Computed values

## Li2Be2PAs (P-6m2)
DFT (r2SCAN) results
E_f: -0.6 eV per atom

## Mg2CdTe3 (Cc)
DFT (r2SCAN) results
E_f: -0.9 eV per atom

## TaMo3CN (Cm)
hybrid DFT (HSE06) results
remark: doubtful: it includes the strain energy of another functional's geometry
E_f: -0.3 eV per atom

## Ca4GeAs (P4/mmm)
r2SCAN+D3(BJ) results
E_f: -0.9 eV per atom

## Li3Sr3P2Sb (P-62m)
SCAN results
remark: doubtful: it includes the strain energy of another functional's geometry
E_f: -1.1 eV per atom

## BaNb2O6 (C2/m)
DFT (r2SCAN) results
E_f: -3.1 eV per atom

## PdGa2S4 (C2/m)
hybrid DFT (HSE06) results
remark: doubtful: it includes the strain energy of another functional's geometry
E_f: -0.5 eV per atom

## YScAu (I4mm)
hybrid DFT (HSE06) results
E_f: -0.6 eV per atom